First-principles data

DFT (PBEsol) gives Ti2Zr3WC3 [P3m1] (lattice fixed to that of Ti2Ta3WC3) a density of electronic states g(E) within roughly 0.2 eV on either side of the Fermi level of 0.848 states/eV per atom.